First-principles data

Task: estimate the r²SCAN result for Co<sub>2</sub>ZrHf<sub>2</sub>Si<sub>3</sub> (space group Cmcm, No. 63).
Answer: hafnium 5d density of states at the Fermi energy per eV per hafnium atom 0.57, zirconium 4d density of states at the Fermi energy per eV per zirconium atom 0.89, cobalt 3d density of states at the Fermi energy per eV per cobalt atom 0.78 and silicon 3p density of states at the Fermi energy per eV per silicon atom 0.12